Crystal	Symmetry	Case	Functional	Tensile surface stress averaged over directions [N/m]
B20 cobalt monosilicide	P2_13, no. 198	(100)-oriented surface, outermost layer CoSi, subsurface CoSi	r2SCAN	2.9